Simulation summary

1. silver aluminium sulfide in No. 122: HSE06 theoretical band gap with SOC 3.19 eV; vs measured: band gap = 3.13 eV (chalcopyrite)
2. silver aluminium selenide in No. 122: r2SCAN+rVV10 theoretical band gap with SOC 1.75 eV; vs measured: band gap = 2.55 eV (chalcopyrite)